{"compound": "lanthanum yttrium carbide La₂YC₆", "space_group": "C2/m, monoclinic", "method": "r²SCAN", "V/N [Å3/atom]": 16.0}